Calculated properties

crystal; space group; case; theory; remark; energy relative to the ordered R3m structure [meV/atom]
monoclinic SbAs (antimony arsenide); C2, No. 5; -; MACE-MPA-0 (machine-learned potential); doubtful: it relaxed to a cell whose proportions differ from the given one's by over 8%; 37.13
monoclinic TiSiC2; Cm, No. 8; Pm chemical order, 50% hetero-pairs; PBE; doubtful: it includes the strain energy of another functional's geometry; -0.019
In2PAs; Ima2; -; LAK; doubtful: it includes the strain energy of another functional's geometry; -0.404
tetragonal B2NP; P-4m2, No. 115; Pm chemical order, 67% hetero-pairs; PET-OMat-S (machine-learned potential); -; -10.40
rhombohedral Sc4Y3N7; R-3m, No. 166; R-3m chemical order, 43% hetero-pairs; PBE; doubtful: it includes the strain energy of another functional's geometry; -1.334
tetragonal ordered AlSb0.5P0.5; P-4m2, No. 115; Pm chemical order, 67% hetero-pairs; MACE-MPA-0 (machine-learned potential); -; -5.339
orthorhombic Al2NP; Ima2, No. 46; -; PBEsol; -; -30.28
rhombohedral CdCs2SeSO6; R-3m, No. 166; R-3m chemical order, 0% hetero-pairs; LAK; doubtful: it includes the strain energy of another functional's geometry; 2.298
GaB3SbAs3; Ima2; -; r²SCAN; doubtful: it includes the strain energy of another functional's geometry; 9.122
cubic ordered CdSe0.5Te0.5; F-43m, No. 216; -; r²SCAN; -; 0.104
orthorhombic ordered In0.5Ga0.5Sb; Ima2, No. 46; -; HSEsol; doubtful: it includes the strain energy of another functional's geometry; -2.364
CuAu-I-type GaAs0.5Sb0.5; -; Pm chemical order, 67% hetero-pairs; revPBE+D3(BJ); doubtful: it includes the strain energy of another functional's geometry; -4.679
Li2GaAlGe2; P-4m2; -; PBE; -; 0.202
CuAu-ordered GaP0.5As0.5; P-4m2, No. 115; -; LDA; -; -1.680
CdHgS2; Ima2; -; AM05; -; 0.836